Computed values

Zn_2 on clean GaN(101̄0), energetically best mounded or standing shape / r2SCAN+rVV10 / shortest Zn-Zn distance within the cluster 2.52 Å / shortest distance to a surface N atom 2.02 Å / net Bader charge on the cluster 0.41 e / net Hirshfeld spin moment on the cluster 0.0 μB / adhesion energy against the free cluster frozen in this shape (positive if bound) 1.78 eV
4H-silicon carbide, Mg substituting for Si paired with the Si vacancy (MgSi–VSi), kk configuration on Si sites, total magnetic moment 0 μ_B for q = 0 and 1 μ_B for q = -1, metastable configuration for q = -1 / r2SCAN (remark: the same atoms are lower as another defect; the spin is unsure; may be a broken-symmetry spin state; such energies were too low in their lab check) / vertical emission energy if radiative (electron capture at charge 0) 1.04 eV / vertical photoionization energy (electron release from charge -1) 1.70 eV / vertical emission energy if radiative (hole capture at charge -1) 0.91 eV / vertical photoionization energy (hole release from charge 0) 1.57 eV
near-interfacial O vacancy in the Al₂O₃/In₀.₅Ga₀.₅As(001) heterostructure (As-terminated substrate), 1.3 Å into the amorphous Al2O3 from interface 2, the lower As-terminated (001) face of In0.5Ga0.5As against Al2O3, at a site bonded to 3 Al / HISS (remark: one site in one model; shallow levels aren't counted; includes a wider rearrangement of the stack; a lower structure may be missing) / stable charge with the Fermi level at the VBM of In0.5Ga0.5As 2 e / stable charge with the Fermi level at the CBM of In0.5Ga0.5As 0.00 e
SiH₂I₂* ⟶ SiH₂I* + I* on a 17.7 nm⁻² Pt-precovered, Si-terminated PtSi(011) surface (b < a < c), slab area 1.58 × 10⁻¹⁴ cm² per cell / harmonic transition-state theory on rev-vdW-DF2 (remark: this method missed its lab check on clean surfaces' barriers; an adsorbed state may be short-lived; it may split as it lands; the saddle is mainly another motion than the bond's breaking; further bonds break past the saddle) / log10 of the forward rate constant in s⁻¹ (200 °C) 10.6 / log10 of the forward rate constant in s⁻¹ (300 °C) 10.9 / log10 of the forward rate constant in s⁻¹ (400 °C) 11.1
a free-standing (100) film of 6 cation layers cut from polar orthorhombic (Pca21) Hf0.5Zr0.5O2, polar axis c, Hf and Zr in alternate planes, 1×2 cell, bare, doped with 2 Dy for Hf and 1 O vacancy per 51 Å² cell, dopants in the outermost cation layer at the face with the lower vacuum level before doping / PBEsol on r2SCAN+rVV10 geometries (remark: the same calculation in r2SCAN+rVV10 missed its lab check; the doped film is only metastable; the doped film is only metastable with the dopants in the middle; includes a rearrangement of a face with the dopants in the middle) / segregation energy from the film's middle (negative if favorable) -0.408 eV per Dy
β-Si₃N₄(0001) surface terminated with 6.0 NH₂ and 6.0 NH per nm², band of the rock of NH2 bonded to Si (the lower in wavenumber of 2 such; 2 modes per cell) at the reacting site after the step N-H* + MoF6 → N-MoF5* + HF, computational cell 1.5 nm² in area / PBEsol (remark: not checked against measurements; other bonds also changed, which the equation doesn't show; the product may have lower forms) / infrared intensity (per cell, field normal to the surface) 2.4 km/mol
amorphous In-Ga oxide (In:Ga = 1:2), O atom (bonded to 1 In and 2 Ga at 1.84 to 2.09 Å), defect-free, quenched sample 4 / r2SCAN (remark: such values missed their lab check; a learned potential made the glass) / quadrupole coupling C_Q of ¹⁷O 4.87 MHz / field-gradient asymmetry η 0.54
gas-phase dissociative electron attachment e⁻ + BMe3(SMe2) → BMe2(SMe2)⁻ (as loosely held pieces) + CH3 / r2SCAN-D4//ωB97X-D3(BJ) (remark: not checked against measurements) / thermochemical threshold energy at 0 K 2.45 eV
interstitially incorporated In in amorphous Ru₅₀Ti₅₀, inserted into the largest voids, then relaxed, average over sites / r2SCAN (remark: a learned potential made the glass) / Bader charge of In (at the easiest hop's saddle) -0.20 e / Bader volume of In (at the easiest hop's saddle) 19.2 Å³ / magnetic moment of In (at the easiest hop's saddle) 0 μB / distance from In to its nearest atom (at the easiest hop's saddle) 2.60 Å
wurtzite AlN (space group P63mc), Ni on Al's site, charge -1, spin 1, about Cs symmetry, nucleus: Ni with 4 N at 2.01 to 2.03 Å, part of the defect and with the most spin / PBEsol on HSE06 geometries (remark: not checked against measurements) / quadrupole coupling eQVzz/h of ⁶¹Ni -37.0 MHz
scission of surface-bound Hf(NH₂)I₃ into surface-bound HfI₃ and NH₂ on the Hf/N termination of HfN(100) / optB88-vdW//rev-vdW-DF2 (remark: this method puts whole depositions too far uphill) / reaction energy (each species adsorbed separately) 1.27 eV
gas-phase ligand-exchange reaction SnH(CH₃)₃ + AlH₃ → SnH₂(CH₃)₂ + AlH₂(CH₃) / transition-state theory with Eckart tunneling on ωB97M-V//ωB97X-D3(BJ) (remark: not checked against measurements) / log10 of the reaction probability per collision (100 °C, high-pressure limit) -8.7 / log10 of the reaction probability per collision (200 °C, high-pressure limit) -7.8 / log10 of the reaction probability per collision (300 °C, high-pressure limit) -7.2 / log10 of the reaction probability per collision (400 °C, high-pressure limit) -6.8
F at the Σ3 (111)[1-10] symmetric tilt grain boundary in bcc W, interstitial, 2.87 solute atoms per nm² / PBEsol + SOC + Landauer transport (remark: the same calculation in r2SCAN missed its lab check on pure metals' clean boundaries; the solute changed the boundary's structure; the functionals differ widely on the added resistance; may not be converged) / specific resistance added to the clean boundary's 0.030 fΩ m² / specific resistance 1.48 fΩ m² / mean electron reflection probability 53.9 % / Landauer conductance per area 0.3651 ×10¹⁵ S/m²
amorphous ZrF4, reaction Zr(CH3)3* + F* + CH4(g) → Zr(CH3)4* + HF(g) at a top Zr atom (originally bonded to 6 F), 1.39 nm² cell / ωB97M-V//r2SCAN+rVV10 (remark: not checked against measurements; one site of one small amorphous model) / reaction energy of the ligand's uptake 3.79 eV
clean Si(001)-2×1, band of the antisymmetric Si-Cl stretch of Cl bonded to Si (one mode per cell) at the reacting site after the step SiCl2(g) → SiCl2* (at neighbouring atoms of two dimers in one row (bare Ge and bare Ge)), 2.4 nm² cell / r2SCAN+rVV10 (remark: the product may have lower forms) / harmonic wavenumber 552 cm-1
bare Pd(111), O atom (bonded to H and C; donating an H bond to O) of intact adsorbed hexafluoroacetylacetone (enol), coverage 0.95 per nm² / r2SCAN ΔSCF on r2SCAN+rVV10 geometries (remark: its lab check passed, but had no case like this) / core-level O 1s binding energy (from the Fermi level, calibrated to one measured line) 532.18 eV
short-circuited W(110)/Hf₀.₅Zr₀.₅O₂(001)/W(110) capacitor with a polar Pca2_1 film, 8 cation planes thick, ordered alloy, bcc W strained to fit the film, abrupt single-domain model, polarization counted from cubic fluorite, with Sr in place of all the outermost cations and 1 O removed for each outermost cation at its top interface, polarized toward the top interface, at the interface that the polarization points away from / r2SCAN+rVV10 (remark: not checked against measurements; the film became distorted at an interface) / distance from the film's outermost cations to the electrode's first plane 2.82 Å / buckling of the electrode's first plane 0.22 Å / Bader charge of the nearer half of the electrode 3.48 e/nm² / mean Bader charge of the film's outermost O -1.25 e / greatest height of the film's O beyond its outermost cations 1.51 Å
hydroxylated hexagonal La2O3(0001), with 10.0 OH per nm², O atom (in C8H20N2OTa; bonded to H and Ta; accepting an H bond from O) of the adsorbed product of the step O-Ta(NtBu)(NEt2)2* + H2O → O-Ta(NtBu)(NEt2)(OH)* + HNEt2 (earlier: Ta(NtBu)(NEt2)3 binds at O-H and loses NEt2 as HNEt2), coverage 0.83 per nm² / r2SCAN ΔSCF on r2SCAN+rVV10 geometries (remark: its lab check passed, but had no case like this; one of several forms of this termination; the surface is metastable, as it has a lower form; the substrate's O line converged slowly; the product may have lower forms; a little less sure, as it converged slowly) / core-level O 1s binding-energy shift (relative to the substrate's own line) 3.28 eV / final-state (screening) part of the O 1s shift (relative to the substrate's own line) 1.51 eV
amorphous SiO2 with 2.1 OSiMe3 and 2.1 OH per nm², etch step (*O)3Si(OSi(CH3)3) + HF(g) → (*O)2SiF(OSi(CH3)3) + *OH (HF breaking the Si-O back bond), at the Si that starts bonded to O at 1.59, O at 1.61, O at 1.65 and O at 1.65 Å, whose 1.65 Å bond breaks, 1.45 nm² cell / r2SCAN+rVV10 (remark: one patch of a glass that a learned potential made; one site of one small amorphous model; charges from the smooth valence density) / Bader charge of the reacting O atom at the transition state -1.56 e / Bader charge of the reacting Si atom at the transition state 3.24 e / Bader charge of the reacting F atom at the transition state -0.82 e / Bader charge of the reacting H atom at the transition state 0.70 e
Al(CH₃)₃/Al-terminated Al₃Ti(110) with an F precoverage of 15.0 nm⁻², slab area 1.4 × 10⁻¹⁴ cm² per cell / RPBE//rev-vdW-DF2 (remark: the same calculation in rev-vdW-DF2 missed its lab check on clean surfaces; the surface itself rearranges; an adsorbed state may be short-lived; the layer has a lower arrangement that the search missed; may include a further rebuilding of the surface; it binds differently on the clean surface) / change in adsorption energy from the clean surface (positive if weaker) -0.26 eV
B atom in an interstitial site at the Σ5 (310) symmetric tilt grain boundary with tilt axis [001] in fluorite NiSi₂, solute coverage of one atom per 0.92 nm² / PBEsol (remark: not checked against measurements; on the faces it's nearly two separate defects; the fracture surfaces are metastable; the cut leaves faces that lie above the crystal's plain ones) / Rice-Wang change in the work of separation per solute atom (negative if embrittling) (solute at its most stable site on either fracture surface) -0.34 eV
MoP (space group P-6m2), Ag migration by the vacancy mechanism, on P's site, paired with a vacancy of P / RPBE on r2SCAN geometries (remark: not checked against measurements) / solute-vacancy binding energy (positive if they attract) 0.06 eV
nitrided SiO2 on Si(001), Si dangling bond (backed by three Si) with N in place of the Si (charge 0; 1.8 Å into the Si from the interface; nearest its centre are N at 0.0 Å, Si at 1.8 Å and Si at 1.8 Å) in a stack / PBEsol on HSE06 geometries (remark: atoms' shifts narrowly missed their lab check; one small model of the interface) / initial-state Si 2p binding-energy shift caused by the defect (one atom 4.1 Å from the defect's centre) 0.05 eV / initial-state O 1s binding-energy shift caused by the defect (one atom 4.2 Å from the defect's centre) -0.05 eV
a-Ga-Zn-O (cation ratio Ga:Zn = 1:1), O atom (bonded to 2 Ga and 1 Zn; 2.36 Å from the defect) at an O vacancy holding two H (charge +2; as one H on metal and a hydroxyl; the missing O was bonded to 2 Ga and 1 Zn; nearest metals Ga at 1.7 Å, Ga at 1.9 Å, Zn at 2.3 Å, Zn at 2.7 Å and Ga at 3.4 Å) / HSE06 on r2SCAN geometries (remark: such values missed their lab check; a learned potential made the glass) / quadrupole coupling C_Q of ¹⁷O 4.74 MHz
zinc selenide, Ag interstitial (Agᵢ), best-case growth conditions for incorporation, μ_Ag = 0 eV with the elemental standard state as zero / r2SCAN with HSE06 band edges + a hydrogenic model with r2SCAN's band mass (remark: a lower state may be missing; not checked against measurements) / formation energy with Fermi level at valence band top (charge 0) 2.78 eV
GaF₃(011̄2) + 1 GaF₃ unit, ligand transfer F* + Hhfac → hfac* + HF, which hands hfac to the added Ga atom (originally bonded to 6 F), periodic surface cell, 2.01 nm² in area / r2SCAN+rVV10 (remark: this method missed its lab check on barriers; a bond has opened before the start, over an unknown barrier; a lower path may exist; a more strongly bound state lies off this path; a surface atom is also pulled from its site; the barrier may be largely the molecule's release from another site) / overall barrier (largest rise from any state to a later one, desorption included) 0.92 eV
Si_Hf in an MIM capacitor (monoclinic HfO₂(010) dielectric, Mo(110) electrodes, 5.6 extra O/nm²), in m-HfO₂, 10.6 Å from the outermost atomic plane of the electrode at interface 2, coordinated by 7 O, 9.4×10¹³ cm⁻² / LAK (remark: one site in one model) / charge state at the electrode's Fermi level 0.00 e / number of Bader electrons that the electrode gains from the defect 0.01 / Bader charge of the Si atom 3.32 e
fourth transition state in the aqueous cleavage of the Ge-O bond of GeF3-OSi(OH)3 (a cluster model of a silicate of Ge) by HF2⁻, 3 further explicit waters, etchant at 1 mol/L, associative path; at this point: Ge-O breaks / B3LYP-D4/C-PCM / Ge-O distance (bond to the leaving group) 3.155 Å / magnitude of the imaginary frequency 46 cm-1
third TS of the aqueous Zr(OH)₃-OZr(OH)₃ + H₃PO₄ reaction (Zr-O bond-breaking pathway, cluster model of ZrO₂), 3 further explicit waters, etchant at 1 mol/L, a path on which the metal first binds the new group; at this point: Zr-O breaks / B3LYP-D4/C-PCM / Zr-O distance (bond to the leaving group) 2.930 Å / magnitude of the imaginary frequency 96 cm-1
aqueous Sc(OH)2(H2O)-NHSc(OH)2(H2O), before any attack on the bond shown by the dash / ωB97M-V/SMD//B3LYP-D4 / Sc-N Wiberg bond order (bond to the leaving group) 0.46 / intrinsic atomic orbital charge on the central Sc 1.43 e / intrinsic atomic orbital charge on the leaving N -1.04 e / HOMO energy -10.562 eV / LUMO energy (may be a diffuse state) 0.489 eV
N vacancy near the interface of Si₃N₄ on polar Al₀.₂₅Ga₀.₇₅N surfaces, 0.8 Å into the Al0.25Ga0.75N from interface 2, the N face, (000-1), of Al0.25Ga0.75N against Si3N4, total charge +1, reaction: the N vacancy + H2 → 2 H on its cations / r2SCAN (remark: one path at one site in one model; the start was held apart, and is no minimum; the H2 is bound to the site; a doubtful saddle; no saddle lies above both ends; the climb out of an intermediate well exceeds this barrier; more than one step, with one saddle converged; not checked against measurements) / forward barrier 0.00 eV
pristine Mo(110), one impact of a neutral 25 eV Xe atom, normal incidence, impact line 0.87 Å from a top Mo atom and 0.84 Å from another Mo atom 2.1 Å below the top, slab at 0 K / r2SCAN molecular dynamics (remark: one trajectory, not a mean) / kinetic energy of the reflected Xe 1.88 eV / share of its energy that the reflected Xe keeps 7.5 % / exit angle of the reflected Xe (from the normal) 13 degrees / scattering angle of the reflected Xe (from its incident direction) 167 degrees